GGA-PBEsol predicts that a (100) slab of MoFeRhNi in I4̄m2 (9.1 Å thick film) has a mean distance to the nearest neighbour of 2.503 Å, a distance between the film's outermost nuclei of 7.253 Å and a shortest distance between two atoms of 2.415 Å.

HSE06 gives the (100) surface of Mg2CdZn2Se5 in Imm2 (8.2 Å film) a mean distance to the nearest neighbour of 2.467 Å, a distance between the film's outermost nuclei of 6.668 Å and a shortest distance between two atoms of 2.393 Å.

GGA-PBEsol predicts that a (110) slab of VIrAl₂ in Fm3̄m (6.4 Å thick film) has a mean distance to the nearest neighbour of 2.581 Å, a distance between the film's outermost nuclei of 4.446 Å and a shortest distance between two atoms of 2.520 Å.

HSE06 predicts that the (110) surface of YMoN3 in P21/m (6.0 Å film) has a mean distance to the nearest neighbour of 1.917 Å, a distance between the film's outermost nuclei of 4.654 Å and a shortest distance between two atoms of 1.718 Å.

r²SCAN predicts that a (001) slab of CaZn₃Ge₂ in C2/m (13.5 Å thick film) has a mean distance to the nearest neighbour of 2.625 Å, a distance between the film's outermost nuclei of 12.18 Å and a shortest distance between two atoms of 2.497 Å.

r²SCAN predicts that the (100) surface of ScZr2Ni2 in P4/mbm (14.5 Å film) has a mean distance to the nearest neighbour of 2.598 Å, a distance between the film's outermost nuclei of 12.72 Å and a shortest distance between two atoms of 2.501 Å.

r²SCAN gives a (110) slab of Ti₃RuPd₄ in P4/mmm (4.5 Å thick film) a mean distance to the nearest neighbour of 2.506 Å, a distance between the film's outermost nuclei of 2.197 Å and a shortest distance between two atoms of 2.480 Å.

r²SCAN predicts that a (112̄0) slab of Ru₂Ir₂CuAl₃ in R3̄m (6.3 Å thick film) has a mean distance to the nearest neighbour of 2.529 Å, a distance between the film's outermost nuclei of 4.373 Å and a shortest distance between two atoms of 2.489 Å.

HSE06 predicts that a (010) slab of Mg₃HfTi₂N₆ in C2/m (4.6 Å thick film) has a mean distance to the nearest neighbour of 2.022 Å, a distance between the film's outermost nuclei of 3.116 Å and a shortest distance between two atoms of 1.919 Å.

r²SCAN gives a (112̄0) slab of KCdSbCl₆ in P312 (10.3 Å thick film) a mean distance to the nearest neighbour of 2.557 Å, a distance between the film's outermost nuclei of 10.41 Å and a shortest distance between two atoms of 2.396 Å.

r²SCAN gives a (101̄0) slab of YbZnSn in P6₃mc (4.0 Å thick film) a mean distance to the nearest neighbour of 2.741 Å, a distance between the film's outermost nuclei of 2.616 Å and a shortest distance between two atoms of 2.568 Å.

GGA-PBEsol predicts that a (112̄0) slab of RuNiCu₂ in R3m (6.4 Å thick film) has a mean distance to the nearest neighbour of 2.427 Å, a distance between the film's outermost nuclei of 4.966 Å and a shortest distance between two atoms of 2.387 Å.

r²SCAN predicts that the (101) surface of Sr2YCu3O6 in P4/mmm (3.6 Å film) has a mean distance to the nearest neighbour of 1.981 Å, a distance between the film's outermost nuclei of 2.442 Å and a shortest distance between two atoms of 1.740 Å.

r²SCAN gives a (112̄0) slab of Zr₂Zn₂GaAl in P6̄m2 (4.3 Å thick film) a mean distance to the nearest neighbour of 2.773 Å, a distance between the film's outermost nuclei of 2.691 Å and a shortest distance between two atoms of 2.757 Å.

r²SCAN predicts that a (010) slab of Ba₂TiS₃Se in Immm (7.3 Å thick film) has a mean distance to the nearest neighbour of 2.645 Å, a distance between the film's outermost nuclei of 5.460 Å and a shortest distance between two atoms of 2.374 Å.

r²SCAN gives a (010) slab of Hf₅TaC₆ in C2/m (14.6 Å thick film) a mean distance to the nearest neighbour of 2.228 Å, a distance between the film's outermost nuclei of 12.81 Å and a shortest distance between two atoms of 2.127 Å.